Computed values

formula & functional & remark & enthalpy of the activated complex at 298 K relative to the separated-reactant asymptote (triplet route, elementary step 2 of 2) [kJ/mol] \\
\hline
the gas-phase silylation IrCl3 + SiH2Cl2 → Ir(SiHCl2)Cl2 + HCl & ωB97M-V//ωB97X-D3(BJ) & not checked against measurements; strong spin-orbit coupling is left out & -48.1 \\